Calculated properties

formula, symmetry, system, method, arsenic–aluminum distance for the 2 closest aluminum neighbors [Å], stretching force constant between arsenic and each of its 2 nearest aluminum atoms [eV/Å²], arsenic–aluminum separation for the 3rd to 4th closest neighbouring aluminum atoms [Å], As–Al stretching force constant for the 3rd to 4th nearest Al atoms [eV/Å²]
alpha-Al₂O₃, R3̄c, "As substitutional on O, electrically neutral, paramagnetic with 1 unpaired e⁻", DFT-PBEsol, 2.15, 19.4, 2.28, 10.5